- ordered BiSbTe2.5Se0.5 (Cm), free-standing 2D crystal, N = 2 layers: PBE+D3(BJ) average distance from each atom to its closest neighbor 2.994 Å, z_max − z_min of the atomic positions 17.59 Å, average spacing between neighboring layers 10.04 Å
- ordered Cd0.5Zn0.5Te (P3m1), (11-20) slab, 9.0 Å slab: DFT (PBE) average distance from each atom to its closest neighbor 2.676 Å, film thickness measured between the outermost atomic centers 7.456 Å, minimum nearest-neighbour distance 2.600 Å
- alpha-Ti (P63/mmc), (10-10) surface, 5.0 Å film: DFT (PBEsol) average distance from each atom to its closest neighbor 2.725 Å, film thickness measured between the outermost atomic centers 3.093 Å, minimum nearest-neighbour distance 2.725 Å
- CoAuGeSi (Pmn2_1), (100) slab, 3.6 Å slab: DFT (PBEsol) average distance from each atom to its closest neighbor 2.284 Å, film thickness measured between the outermost atomic centers 2.546 Å, minimum nearest-neighbour distance 2.157 Å
- CuAuSn, slab model of the (001) surface, roughly 13 Å in thickness, outermost Sn sites occupied by In: DFT (PBE) average distance from each atom to its closest neighbor 2.751 Å, z_max − z_min of the atomic positions 10.52 Å, substituent–host nearest-neighbor distance in the film 2.898 Å
- ordered YSc0.5In0.5N2 (R-3m), (11-20) slab, 8.3 Å slab: DFT-LDA average distance from each atom to its closest neighbor 2.199 Å, film thickness measured between the outermost atomic centers 6.650 Å, minimum nearest-neighbour distance 2.112 Å
- ZrSi2 (zirconium disilicide) (Fddd), (001) slab, 8.9 Å slab: DFT (PBEsol) average distance from each atom to its closest neighbor 2.542 Å, film thickness measured between the outermost atomic centers 6.673 Å, minimum nearest-neighbour distance 2.473 Å
- InCl (indium monochloride) (Cmcm), (001) slab, 6.7 Å slab: r2SCAN meta-GGA average distance from each atom to its closest neighbor 2.779 Å, film thickness measured between the outermost atomic centers 4.218 Å, minimum nearest-neighbour distance 2.679 Å
- MnP-type platinum monogermanide, (100) slab, 8.7 Å slab: DFT (PBE) average distance from each atom to its closest neighbor 2.503 Å, film thickness measured between the outermost atomic centers 7.890 Å, minimum nearest-neighbour distance 2.470 Å
- ordered Ta0.5Nb0.5N (Imm2), (100) slab, 8.7 Å slab: DFT (PBEsol) average distance from each atom to its closest neighbor 2.105 Å, film thickness measured between the outermost atomic centers 7.073 Å, minimum nearest-neighbour distance 1.966 Å
- beta-GaS (P63/mmc), sheet, 2 layers: r2SCAN+D3(BJ) average distance from each atom to its closest neighbor 2.326 Å, z_max − z_min of the atomic positions 12.36 Å, average spacing between neighboring layers 7.779 Å
- MoPt2-type VNi2, (100) slab, 6.3 Å slab: DFT (PBE) average distance from each atom to its closest neighbor 2.419 Å, film thickness measured between the outermost atomic centers 4.901 Å, minimum nearest-neighbour distance 2.374 Å
- Si3H, free-standing 2D crystal, chlorine replacing the outermost hydrogen: DFT (PBEsol) average distance from each atom to its closest neighbor 2.208 Å, z_max − z_min of the atomic positions 11.15 Å, substituent–host nearest-neighbor distance in the film 2.064 Å
- ordered GeS0.5Se0.5 (Pmc2_1), free-standing 2D crystal, N = 2 layers: rev-vdW-DF2 average distance from each atom to its closest neighbor 2.478 Å, z_max − z_min of the atomic positions 7.987 Å, average spacing between neighboring layers 5.364 Å
- beta-gallium(III) nitride, (110) slab, 9.7 Å slab: DFT (PBE) average distance from each atom to its closest neighbor 1.925 Å, film thickness measured between the outermost atomic centers 8.106 Å, minimum nearest-neighbour distance 1.862 Å
- ordered InAs0.6Sb0.4 (I-4m2), (100) slab, 8.9 Å slab: DFT (PBEsol) average distance from each atom to its closest neighbor 2.680 Å, film thickness measured between the outermost atomic centers 7.512 Å, minimum nearest-neighbour distance 2.605 Å